Formula & Symmetry & System & Functional & Remark & Result \\
\hline
gaseous GaHF & - & name: fluorohydridogallium & ωB97X-D3(BJ) & - & harmonic wavenumber of normal mode 1 of 3 in order of increasing frequency 541 cm-1; harmonic wavenumber of normal mode 2 of 3 in order of increasing frequency 652 cm-1; harmonic wavenumber of normal mode 3 of 3 in order of increasing frequency 1771 cm-1 \\
(NH$_{2}$ + H)/Si(100)-(2×1) with one pair on every dimer and all pairs oriented alike along the row & - & band of the rock of CH3 bonded to Si (the 3rd highest in wavenumber of 3 such; 2 modes per cell) at the reacting site after the step N-H* + SiMe3(NMe2) → N-SiMe3* + HNMe2, in-plane cell area of 1.2 nm² & DFT (PBEsol) & the product may have lower forms & mean harmonic wavenumber weighted by IR intensity 645 cm-1 \\
beta-N$_{4}$Si$_{3}$ & P6$_{3}$/m & phosphorus on the silicon site neighboring boron on the silicon site, charge 0, C1 symmetry, local vibrational mode: the 2nd highest of 6, mostly of atoms other than the defect's P and B, in a phonon gap & r2SCAN meta-GGA & its lab check passed, but had no case like this & harmonic wavenumber ν̃ 817 cm-1; harmonic frequency ω with nitrogen-15 substituted for one nitrogen-14 atom at a distance of 1.69 Å from the defect's phosphorus 800 cm-1 \\
amorphous SiO$_{2}$ with 4.1 OH/nm² & - & band of the rock of CH3 bonded to N (the 3rd highest in wavenumber of 3 such; 4 modes per cell) at the reacting site before the step O-H* + O-Hf(C5H5)(NMe2)2* → (O)2Hf(C5H5)(NMe2)* + HNMe2 (earlier: HfCp(NMe2)3 binds at O-H and loses NMe2 as HNMe2), in-plane cell area of 1.5 nm² & DFT (PBEsol) & such values missed their lab check in r2SCAN+rVV10; one small patch, and a learned potential made the glass & mean harmonic wavenumber weighted by IR intensity 1031 cm-1 \\
hydroxylated m-HfO$_{2}$($\bar{1}$11) with 2.3 terminal and 2.3 bridging OH groups per nm² & - & band of the bend of OH bonded to two Hf (mixed with the Hf-O stretch of OH bonded to two Hf; the 5th highest in wavenumber of 5 such; one mode per cell) at the reacting site after the step O-HfCl3* + H2O → O-HfCl2(OH)* + HCl (earlier: HfCl4 binds at O-H and loses Cl as HCl), in-plane cell area of 1.3 nm² & DFT (PBEsol) & such values missed their lab check in r2SCAN+rVV10; the product may have lower forms & band position (harmonic approximation) 464 cm-1 \\
4H-CSi & - & interstitial hydrogen neighboring vanadium on the silicon site, 4H polytype, charge +1, C1 but nearly Cs symmetry, local vibrational mode: the highest of 2, mainly a stretch of C-H & HSE06 at r2SCAN's lattice & rough, as the stretch pulls hard on its neighbours & harmonic wavenumber ν̃ 3105 cm-1 \\
hydroxylated β-Ga2O3(010), with 5.8 terminal OH and 5.8 bridging OH per nm² & - & band of the Ga-O stretch of OH bonded to Ga (the 3rd highest in wavenumber of 3 such; 2 modes per cell), 1.4 nm² cell & rev-vdW-DF2 & such values missed their lab check in r2SCAN+rVV10 & mean harmonic wavenumber weighted by IR intensity 471 cm-1 \\
CuAu-type As$_{2}$GaIn & - & carbon on the arsenic site, In and Ga in alternate (001) planes (the real alloy is mostly random), charge -1, C2v symmetry, local vibrational mode: the 2nd highest of 3 & HSE06 at r2SCAN's lattice & - & harmonic vibrational frequency (64-site supercell, single k-point) 547 cm-1 \\
sapphire (Al$_{2}$O$_{3}$) & - & interstitial hydrogen neighboring nitrogen on the oxygen site, charge +1, C1 symmetry, local vibrational mode: the 2nd highest of 2, a bend or wag of H across its bond to N & r2SCAN meta-GGA & - & harmonic wavenumber ν̃ 1147 cm-1 \\
gaseous WBr3⁻ & - & quintet, anion of: tungsten tribromide & ωB97X-D3(BJ) & - & harmonic wavenumber of normal mode 1 of 6 in order of increasing frequency 34 cm-1; harmonic wavenumber of normal mode 2 of 6 in order of increasing frequency 57 cm-1; harmonic wavenumber of normal mode 3 of 6 in order of increasing frequency 72 cm-1; harmonic wavenumber of normal mode 4 of 6 in order of increasing frequency 202 cm-1; harmonic wavenumber of normal mode 5 of 6 in order of increasing frequency 231 cm-1; harmonic wavenumber of normal mode 6 of 6 in order of increasing frequency 245 cm-1 \\
MgO & Fm-3m & B on Mg's site next to interstitial H, charge 0, C3v symmetry, local vibrational mode: the 2nd highest of 4, a bend or wag of H across its bond to B, 2-fold degenerate & r2SCAN meta-GGA & - & harmonic wavenumber ν̃ 1217 cm-1; wavenumber ν̃ in the harmonic approximation for ²H on the defect's H site 896 cm-1 \\
gaseous SiI2⁻ & - & doublet, anion of: diiodosilylene & ωB97X-D3(BJ) & - & harmonic wavenumber of normal mode 1 of 3 in order of increasing frequency 73 cm-1; harmonic wavenumber of normal mode 2 of 3 in order of increasing frequency 283 cm-1; harmonic wavenumber of normal mode 3 of 3 in order of increasing frequency 301 cm-1 \\
zinc-blende GaP & F$\bar{4}$3m & zinc on the gallium site neighboring oxygen on the phosphorus site, charge 0, C3v symmetry, local vibrational mode: the 2nd highest of 2, in a phonon gap & RPBE at r2SCAN's lattice & its lab check passed, but had no case like this & harmonic vibrational frequency (64-site supercell, single k-point) 269 cm-1 \\
bare Co(0001) & - & band of the skeletal bend at S bonded to C and three Co (mixed with the Co-S stretch of S bonded to C and three Co; skeletal bend at Co bonded to 9 Co and S; one mode per cell) at the reacting site after the step EtSH → SEt* + H* (EtSH dissociates at a bond to H), 0.8 nm² cell & DFT (PBEsol) & such values missed their lab check in r2SCAN+rVV10; the product may have lower forms & band position (harmonic approximation) 386 cm-1 \\
otherwise H-terminated Si$_{0.5}$Ge$_{0.5}$(001)-(2×1) & - & band of the symmetric Si-H stretch of SiH3 bonded to Si (2 modes per cell) at the reacting site after the step Si2H6(g) → SiH3* + SiH3* (at the two atoms of one dimer (bare Si and bare Si)), in-plane cell area of 2.5 nm² & r2SCAN+rVV10 & the product may have lower forms & mean harmonic wavenumber weighted by IR intensity 2194 cm-1; anharmonic frequency (Morse estimate) 2117 cm-1; harmonic frequency of the deuterated isotopologue (D replacing H) 1561 cm-1 \\
gaseous Ga(O)H & - & name: hydridooxogallium & ωB97X-D3(BJ) & - & harmonic wavenumber of normal mode 1 of 4 in order of increasing frequency 521 cm-1; harmonic wavenumber of normal mode 2 of 4 in order of increasing frequency 525 cm-1; harmonic wavenumber of normal mode 3 of 4 in order of increasing frequency 980 cm-1; harmonic wavenumber of normal mode 4 of 4 in order of increasing frequency 2152 cm-1 \\
hexagonal GaN & - & interstitial hydrogen neighboring a gallium vacancy, charge -1, C1 but nearly Cs symmetry, local vibrational mode: the highest of 4, mainly a stretch of N-H & HSE06 at r2SCAN's lattice & - & harmonic wavenumber ν̃ 3329 cm-1 \\
gaseous GaH2 & - & name: gallium dihydride & ωB97X-D3(BJ) & - & harmonic wavenumber of normal mode 1 of 3 in order of increasing frequency 752 cm-1; harmonic wavenumber of normal mode 2 of 3 in order of increasing frequency 1852 cm-1; harmonic wavenumber of normal mode 3 of 3 in order of increasing frequency 1900 cm-1 \\
gaseous BOCl⁺ & - & doublet, cation of: chlorooxoboron & ωB97X-D3(BJ) & - & harmonic wavenumber of normal mode 1 of 4 in order of increasing frequency 334 cm-1; harmonic wavenumber of normal mode 2 of 4 in order of increasing frequency 382 cm-1; harmonic wavenumber of normal mode 3 of 4 in order of increasing frequency 745 cm-1; harmonic wavenumber of normal mode 4 of 4 in order of increasing frequency 1636 cm-1 \\
HfO$_{4}$Zr & Pc & nitrogen on the oxygen site, polar orthorhombic phase, Hf and Zr in alternate (001) planes, charge +3, at a 3-fold site of O, C1 symmetry, local vibrational mode: the highest of 2, mainly a stretch of O-N & r2SCAN meta-GGA & its lab check passed, but had no case like this; the structure may be metastable in r2SCAN & harmonic wavenumber ν̃ 937 cm-1; harmonic LVM frequency (defect nitrogen as ¹⁵N instead of ¹⁴N) 918 cm-1; harmonic LVM frequency with one ¹⁶O located 1.44 Å from the defect N replaced by ¹⁸O 924 cm-1 \\
HfO$_{4}$Si & I4$_{1}$/amd & hafnium vacancy neighboring phosphorus on the silicon site, charge -1, C1 symmetry, local vibrational mode: the 2nd highest of 2 found about its light atoms, in a phonon gap & PBEsol at r2SCAN's lattice & its lab check passed, but had no case like this; further local modes may be missing; may lie within the host's longitudinal optical band & harmonic wavenumber ν̃ 704 cm-1 \\